DFT-r2SCAN predicts that TiZrGe in Pmm2 has an energy of formation of -0.65 eV per atom.
r²SCAN+SOC predicts that Zr3ScCd4 in I4mm has an energy of formation of -0.17 eV per atom.
DFT (LDA) gives Zn3HgSe2Te2 in R3m, rhombohedral (remark: doubtful: it includes the strain energy of another functional's geometry) an energy of formation of -0.37 eV per atom.
SevenNet-0 (machine-learned potential) predicts that AlSc2BiN4 in Pmmm, orthorhombic has an energy of formation of -0.95 eV per atom.